First-principles data

Formula; Space group; Case; Method; Remark; Result
beta-Si3N4; -; complex formed by a silicon antisite on the nitrogen site and magnesium substituting for silicon, on the N site with 3 Si neighbours at a mean 1.73 Å, net spin 1 μB at charge 0 and 0 μB at charge -1, in a metastable form at charge -1; HSE06 hybrid DFT; such values missed their lab check; "ΔE_rel at q = 0, initial geometry q = -1 0.87 eV; Huang–Rhys factor for lattice relaxation after the charge-state change -1 → 0, evaluated in charge state 0 18; effective vibrational energy ħΩ of the charge 0 state along the 0/-1 configuration coordinate 42 meV; ΔE_rel at q = -1, initial geometry q = 0 0.86 eV; Huang–Rhys factor for lattice relaxation after the charge-state change 0 → -1, evaluated in charge state -1 17; effective vibrational energy ħΩ of the charge -1 state along the 0/-1 configuration coordinate 42 meV"
beta-Ga2O3; C2/m; Li on Ga's site next to interstitial H, on the Ga site with 4 O neighbours at a mean 1.84 Å, net spin 1 μB at charge +2 and 2 μB at charge +1; HSE06 hybrid DFT; "the same atoms are lower as another defect; such values missed their lab check"; "ΔE_rel at q = +2, initial geometry q = +1 1.33 eV; Huang–Rhys factor for lattice relaxation after the charge-state change +1 → +2, evaluated in charge state +2 15; effective vibrational energy ħΩ of the charge +2 state along the +2/+1 configuration coordinate 88 meV; effective vibrational energy ħΩ of the charge +1 state along the +2/+1 configuration coordinate 29 meV"
zincblende SiC; -; interstitial nitrogen atom, net spin 0 μB at charge +1 and 1 μB at charge 0; HSE06 hybrid DFT; "the spin is unsure; such values missed their lab check"; "ΔE_rel at q = +1, initial geometry q = 0 0.43 eV; Huang–Rhys factor for lattice relaxation after the charge-state change 0 → +1, evaluated in charge state +1 6.2; effective vibrational energy ħΩ of the charge +1 state along the +1/0 configuration coordinate 63 meV; ΔE_rel at q = 0, initial geometry q = +1 0.50 eV; Huang–Rhys factor for lattice relaxation after the charge-state change +1 → 0, evaluated in charge state 0 6.9; effective vibrational energy ħΩ of the charge 0 state along the +1/0 configuration coordinate 69 meV"
ZrHfO4; Pc; vacancy on the hafnium sublattice, net spin 0 μB at charge -2 and 1 μB at charge -3, in a metastable form at charge -3; HISS; "a lower electronic state was found; one charge is never the lowest (negative U); such values missed their lab check"; ΔE_rel at q = -2, initial geometry q = -3 3.64 eV
zinc-blende SiGe; F-43m; Cd on Si's site, an ordered alloy, net spin 1 μB at charge -1 and 0 μB at charge -2; r2SCAN meta-GGA; "less sure for a partly filled level; from an extrapolated curve; such values missed their lab check"; "ΔE_rel at q = -1, initial geometry q = -2 0.04 eV; Huang–Rhys factor for lattice relaxation after the charge-state change -2 → -1, evaluated in charge state -1 2.1"
ZnGaInO4; P2/m; complex formed by nitrogen substituting for oxygen and lithium substituting for zinc, with its cations ordered, on the O site with 2 Ga + 2 Zn neighbours at a mean 2.03 Å, net spin 1 μB at charge -1 and 0 μB at charge -2; DD-r2SCAN; "the pair isn't bound at some charges; such values missed their lab check"; "ΔE_rel at q = -1, initial geometry q = -2 1.70 eV; Huang–Rhys factor for lattice relaxation after the charge-state change -2 → -1, evaluated in charge state -1 77; effective vibrational energy ħΩ of the charge -1 state along the -1/-2 configuration coordinate 19 meV; ΔE_rel at q = -2, initial geometry q = -1 1.24 eV; Huang–Rhys factor for lattice relaxation after the charge-state change -1 → -2, evaluated in charge state -2 50; effective vibrational energy ħΩ of the charge -2 state along the -1/-2 configuration coordinate 21 meV"
diamond cubic Si; Fd-3m; Sb on Si's site next to interstitial Si, net spin 0 μB at charge +3 and 1 μB at charge +2, in a metastable form at charge +2; DD-r2SCAN; "the pair isn't bound at some charges; such values missed their lab check"; "ΔE_rel at q = +3, initial geometry q = +2 0.36 eV; Huang–Rhys factor for lattice relaxation after the charge-state change +2 → +3, evaluated in charge state +3 18; effective vibrational energy ħΩ of the charge +3 state along the +3/+2 configuration coordinate 20 meV; ΔE_rel at q = +2, initial geometry q = +3 0.23 eV; Huang–Rhys factor for lattice relaxation after the charge-state change +3 → +2, evaluated in charge state +2 12; effective vibrational energy ħΩ of the charge +2 state along the +3/+2 configuration coordinate 20 meV"
α-quartz SiO2; P3221; complex formed by tin substituting for silicon and sulfur substituting for oxygen, net spin 1 μB at charge +3 and 0 μB at charge +2, in a metastable form at charge +2; HSE06 hybrid DFT; "it has rearranged away from the named sites; one charge is never the lowest (negative U); an unsure charge correction; such values missed their lab check"; "ΔE_rel at q = +3, initial geometry q = +2 1.53 eV; Huang–Rhys factor for lattice relaxation after the charge-state change +2 → +3, evaluated in charge state +3 57; effective vibrational energy ħΩ of the charge +3 state along the +3/+2 configuration coordinate 22 meV; ΔE_rel at q = +2, initial geometry q = +3 1.49 eV; Huang–Rhys factor for lattice relaxation after the charge-state change +3 → +2, evaluated in charge state +2 57; effective vibrational energy ħΩ of the charge +2 state along the +3/+2 configuration coordinate 21 meV"
sinoite (Si2N2O); -; manganese substituting for silicon, net spin 4 μB at charge -1 and 5 μB at charge -2; r2SCAN meta-GGA; such values missed their lab check; "ΔE_rel at q = -1, initial geometry q = -2 0.97 eV; Huang–Rhys factor for lattice relaxation after the charge-state change -2 → -1, evaluated in charge state -1 21; effective vibrational energy ħΩ of the charge -1 state along the -1/-2 configuration coordinate 39 meV; ΔE_rel at q = -2, initial geometry q = -1 0.96 eV; Huang–Rhys factor for lattice relaxation after the charge-state change -1 → -2, evaluated in charge state -2 21; effective vibrational energy ħΩ of the charge -2 state along the -1/-2 configuration coordinate 37 meV"
B4 ZnO; -; gold substituting for zinc, net spin 1 μB at charge 0 and 0 μB at charge -1; HISS; such values missed their lab check; "ΔE_rel at q = 0, initial geometry q = -1 0.99 eV; Huang–Rhys factor for lattice relaxation after the charge-state change -1 → 0, evaluated in charge state 0 37; effective vibrational energy ħΩ of the charge 0 state along the 0/-1 configuration coordinate 23 meV; ΔE_rel at q = -1, initial geometry q = 0 1.10 eV; Huang–Rhys factor for lattice relaxation after the charge-state change 0 → -1, evaluated in charge state -1 55; effective vibrational energy ħΩ of the charge -1 state along the 0/-1 configuration coordinate 17 meV"
rocksalt MgO; -; vanadium substituting for magnesium, net spin 0 μB at charge +3 and 1 μB at charge +2; r2SCAN meta-GGA; such values missed their lab check; "ΔE_rel at q = +3, initial geometry q = +2 0.98 eV; Huang–Rhys factor for lattice relaxation after the charge-state change +2 → +3, evaluated in charge state +3 13; effective vibrational energy ħΩ of the charge +3 state along the +3/+2 configuration coordinate 69 meV; ΔE_rel at q = +2, initial geometry q = +3 1.02 eV; Huang–Rhys factor for lattice relaxation after the charge-state change +3 → +2, evaluated in charge state +2 13; effective vibrational energy ħΩ of the charge +2 state along the +3/+2 configuration coordinate 68 meV"
sapphire (Al2O3); -; gold substituting for aluminum, net spin 0 μB at charge +2 and 1 μB at charge +1; HISS; such values missed their lab check; "ΔE_rel at q = +2, initial geometry q = +1 1.46 eV; Huang–Rhys factor for lattice relaxation after the charge-state change +1 → +2, evaluated in charge state +2 20; effective vibrational energy ħΩ of the charge +2 state along the +2/+1 configuration coordinate 65 meV; ΔE_rel at q = +1, initial geometry q = +2 1.59 eV; Huang–Rhys factor for lattice relaxation after the charge-state change +2 → +1, evaluated in charge state +1 23; effective vibrational energy ħΩ of the charge +1 state along the +2/+1 configuration coordinate 60 meV"
sphalerite ZnTe; -; interstitial hydrogen atom, net spin 1 μB at charge 0 and 0 μB at charge -1; HISS; "one charge is never the lowest (negative U); such values missed their lab check"; ΔE_rel at q = -1, initial geometry q = 0 1.77 eV
wurtzite AlN; P63mc; vanadium substituting for aluminum, net spin 2 μB at charge 0 and 3 μB at charge -1; HSE06 hybrid DFT; such values missed their lab check; "ΔE_rel at q = 0, initial geometry q = -1 0.80 eV; Huang–Rhys factor for lattice relaxation after the charge-state change -1 → 0, evaluated in charge state 0 9.0; effective vibrational energy ħΩ of the charge 0 state along the 0/-1 configuration coordinate 82 meV; ΔE_rel at q = -1, initial geometry q = 0 0.76 eV; Huang–Rhys factor for lattice relaxation after the charge-state change 0 → -1, evaluated in charge state -1 9.2; effective vibrational energy ħΩ of the charge -1 state along the 0/-1 configuration coordinate 75 meV"
rutile SnO2; P42/mnm; vanadium substituting for tin, net spin 1 μB at charge 0 and 2 μB at charge -1; HISS; such values missed their lab check; "ΔE_rel at q = 0, initial geometry q = -1 0.99 eV; Huang–Rhys factor for lattice relaxation after the charge-state change -1 → 0, evaluated in charge state 0 13; effective vibrational energy ħΩ of the charge 0 state along the 0/-1 configuration coordinate 72 meV; ΔE_rel at q = -1, initial geometry q = 0 0.99 eV; Huang–Rhys factor for lattice relaxation after the charge-state change 0 → -1, evaluated in charge state -1 14; effective vibrational energy ħΩ of the charge -1 state along the 0/-1 configuration coordinate 69 meV"
bixbyite In2O3; Ia-3; Hg on In's site, on the In site with 6 O neighbours at a mean 2.19 Å, net spin 0 μB at charge +1 and 1 μB at charge 0; r2SCAN meta-GGA; such values missed their lab check; "ΔE_rel at q = +1, initial geometry q = 0 0.55 eV; Huang–Rhys factor for lattice relaxation after the charge-state change 0 → +1, evaluated in charge state +1 13; effective vibrational energy ħΩ of the charge +1 state along the +1/0 configuration coordinate 33 meV; ΔE_rel at q = 0, initial geometry q = +1 0.78 eV; Huang–Rhys factor for lattice relaxation after the charge-state change +1 → 0, evaluated in charge state 0 19; effective vibrational energy ħΩ of the charge 0 state along the +1/0 configuration coordinate 35 meV"
zinc-blende ZnSe; F-43m; As on Se's site, net spin 0 μB at charge +1 and 1 μB at charge 0; DD-r2SCAN; "from an extrapolated curve; such values missed their lab check"; ΔE_rel at q = +1, initial geometry q = 0 0.42 eV
ferroelectric orthorhombic HfO2; -; strontium substituting for hafnium, net spin 0 μB at charge 0 and 1 μB at charge -1; HSE06 hybrid DFT; "a lower electronic state was found; one charge is never the lowest (negative U); from an extrapolated curve; such values missed their lab check"; "ΔE_rel at q = -1, initial geometry q = 0 4.38 eV; Huang–Rhys factor for lattice relaxation after the charge-state change 0 → -1, evaluated in charge state -1 170"
rutile TiO2; P42/mnm; cobalt substituting for titanium, net spin 1 μB at charge 0 and 2 μB at charge -1, in a metastable form at charge -1; r2SCAN meta-GGA; "the same atoms are lower as another defect; a lower electronic state was found; depends on the cell's size; such values missed their lab check"; "ΔE_rel at q = 0, initial geometry q = -1 0.82 eV; Huang–Rhys factor for lattice relaxation after the charge-state change -1 → 0, evaluated in charge state 0 19; effective vibrational energy ħΩ of the charge 0 state along the 0/-1 configuration coordinate 34 meV; ΔE_rel at q = -1, initial geometry q = 0 0.89 eV; Huang–Rhys factor for lattice relaxation after the charge-state change 0 → -1, evaluated in charge state -1 20; effective vibrational energy ħΩ of the charge -1 state along the 0/-1 configuration coordinate 37 meV"
hexagonal GaN; -; complex formed by zinc substituting for gallium and cadmium substituting for gallium, net spin 1 μB at charge -1 and 0 μB at charge -2, in a metastable form at charge -2; r2SCAN meta-GGA; "the pair isn't bound at some charges; such values missed their lab check"; "ΔE_rel at q = -1, initial geometry q = -2 0.27 eV; Huang–Rhys factor for lattice relaxation after the charge-state change -2 → -1, evaluated in charge state -1 5.2; effective vibrational energy ħΩ of the charge -1 state along the -1/-2 configuration coordinate 35 meV; ΔE_rel at q = -2, initial geometry q = -1 0.31 eV; Huang–Rhys factor for lattice relaxation after the charge-state change -1 → -2, evaluated in charge state -2 5.7; effective vibrational energy ħΩ of the charge -2 state along the -1/-2 configuration coordinate 40 meV"
trigonal Te; P3121; interstitial N; r2SCAN+rVV10 with HSE06 band edges; "an unsure finite-size correction; a lower state may be missing; a charge may not be stable; unreliable, as a larger cell changes the relaxation energy greatly; this method missed its lab check on levels"; E_rel (e⁻ capture at q = 0) 0.42 eV
cubic Sc2O3; Ia-3; fluorine substituting for oxygen, net spin 0 μB at charge +1 and 1 μB at charge 0; HSE06 hybrid DFT; such values missed their lab check; "ΔE_rel at q = +1, initial geometry q = 0 1.33 eV; Huang–Rhys factor for lattice relaxation after the charge-state change 0 → +1, evaluated in charge state +1 27; effective vibrational energy ħΩ of the charge +1 state along the +1/0 configuration coordinate 44 meV; effective vibrational energy ħΩ of the charge 0 state along the +1/0 configuration coordinate 41 meV; 0 K emission peak width (FWHM) for capture of a VBM hole by the 0 charge state 0.63 eV"
tetragonal TiSrO3; -; iridium substituting for titanium, net spin 1 μB at charge 0 and 0 μB at charge -1; DD-r2SCAN; "depends on the cell's size; may include a distortion of the host itself; such values missed their lab check"; "ΔE_rel at q = 0, initial geometry q = -1 0.80 eV; Huang–Rhys factor for lattice relaxation after the charge-state change -1 → 0, evaluated in charge state 0 14; effective vibrational energy ħΩ of the charge 0 state along the 0/-1 configuration coordinate 46 meV; ΔE_rel at q = -1, initial geometry q = 0 0.80 eV; Huang–Rhys factor for lattice relaxation after the charge-state change 0 → -1, evaluated in charge state -1 14; effective vibrational energy ħΩ of the charge -1 state along the 0/-1 configuration coordinate 47 meV"
monoclinic ZrO2; -; antimony substituting for zirconium, net spin 0 μB at charge +1 and 1 μB at charge 0; HISS; "one charge is never the lowest (negative U); such values missed their lab check"; "ΔE_rel at q = +1, initial geometry q = 0 1.72 eV; Huang–Rhys factor for lattice relaxation after the charge-state change 0 → +1, evaluated in charge state +1 34; effective vibrational energy ħΩ of the charge +1 state along the +1/0 configuration coordinate 47 meV; ΔE_rel at q = 0, initial geometry q = +1 1.61 eV; Huang–Rhys factor for lattice relaxation after the charge-state change +1 → 0, evaluated in charge state 0 37; effective vibrational energy ħΩ of the charge 0 state along the +1/0 configuration coordinate 39 meV"